DFT results

[CCSD(T)//ωB97X-D3(BJ)] silyl-transfer reaction MoOCl₄ + Si₂H₆ → MoO(SiH₃)Cl₃ + SiH₃Cl in the gas phase (remark: not checked against measurements): enthalpy change from reactants to products at 298 K = -66.6 kJ/mol
[rev-vdW-DF2//PBE0-D3(BJ)] gas-phase reaction CH3CH2NHCH3 → CH3NH2 + C2H4 (remark: not checked against measurements): molar enthalpy of reaction at 298 K = 81.6 kJ/mol
[ωB97M-V//ωB97X-D3(BJ)] the gas-phase addition MoO2Cl2 + HCHO → Mo(HCOO)(OH)Cl2 (remark: not checked against measurements): enthalpy change from reactants to products at 298 K = -68.9 kJ/mol, reaction free energy ΔG at 100 °C and 1 bar = -16.2 kJ/mol, reaction free energy ΔG at 200 °C and 1 bar = -1.8 kJ/mol, reaction free energy ΔG at 300 °C and 1 bar = 12.3 kJ/mol, reaction free energy ΔG at 400 °C and 1 bar = 26.3 kJ/mol
[ωB97M-V//PBE0-D3(BJ)] gas-phase reaction Ru(acac)3 + H2 → RuH(acac)2 + Hacac, acac: acetylacetonato (remark: not checked against measurements): reaction enthalpy change, ΔH_rxn (298 K) = 100.4 kJ/mol, Gibbs energy change on reaction at 298 K and 1 bar = 72 kJ/mol, Gibbs energy change on reaction at 500 K and 1 bar = 51 kJ/mol, Gibbs energy change on reaction at 700 K and 1 bar = 32 kJ/mol
[CCSD(T)//ωB97X-D3(BJ)] metathesis reaction Zn(C₂H₅)₂ + AlI₃ → Zn(C₂H₅)I + Al(C₂H₅)I₂ in the gas phase (remark: not checked against measurements): enthalpy change from reactants to products at 298 K = -44.7 kJ/mol
[CCSD(T)//PBE0-D3(BJ)] gas-phase reaction TaCl4(StBu) → TaCl4(SH) + Me2C=CH2 (remark: not checked against measurements): reaction enthalpy change, ΔH_rxn (298 K) = 73.4 kJ/mol
[ωB97M(2)//PBE0-D3(BJ)] gas-phase reaction Al(MeCp) → Al + MeCp (remark: not checked against measurements): molar enthalpy of reaction at 298 K = 395.0 kJ/mol
[r2SCAN-D4//ωB97X-D3(BJ)] metathesis reaction WOCl₄ + SiH₂I₂ → WOCl₃I + SiH₂ClI in the gas phase (remark: not checked against measurements): enthalpy change from reactants to products at 298 K = -2.6 kJ/mol
[ωB97M-V//PBE0-D3(BJ)] gas-phase reaction Cd(NEtMe)2 → CdH(NEtMe) + MeN=CHMe (remark: not checked against measurements): reaction enthalpy change, ΔH_rxn (298 K) = 45.0 kJ/mol, Gibbs energy change on reaction at 298 K and 1 bar = -5 kJ/mol, Gibbs energy change on reaction at 500 K and 1 bar = -43 kJ/mol, Gibbs energy change on reaction at 700 K and 1 bar = -80 kJ/mol
[r2SCAN-D4//PBE0-D3(BJ)] gas-phase reaction GaH2(OEt) → GaH2(OH) + C2H4 (remark: not checked against measurements): reaction enthalpy change, ΔH_rxn (298 K) = 60.5 kJ/mol
[r2SCAN-D4//PBE0-D3(BJ)] gas-phase reaction TaF3 → TaF2 + F (remark: a ground state's spin is unsure): molar enthalpy of reaction at 298 K = 618.6 kJ/mol
[PBE0-D3(BJ)] the gas-phase reaction Y(NEt2)3 + H2O → Y(NEt2)2(OH) + HNEt2 (remark: not checked against measurements): reaction enthalpy change, ΔH_rxn (298 K) = -61.7 kJ/mol, reaction entropy ΔSr (298 K, 1 bar) = 56 J/(mol K)